DFT results

zinc-blende AlP [F-43m], interstitial H, charge -1 | HSE06 (remark: rough, as an atom is too loosely held to be harmonic) | on-site force constant of H along the softest direction 2.4 eV/Å² | on-site force constant of H along the intermediate principal axis 3.1 eV/Å² | largest eigenvalue of the on-site force-constant matrix of H 3.4 eV/Å²